First-principles data

Crystal; Space group; Method; d_h [pC/N]; Largest shear piezoelectric strain constant [pC/N]; Largest squared coupling factor of the thickness-shear mode [%]
rhombohedral KIO3; R3c; r²SCAN; 47.3; 66.1; 20.2